Simulation summary

* rhombohedral InAlPAs (11-20) (R3m, No. 160), 8.2-Å-thick slab: DFT-LDA ionisation energy 5.45 eV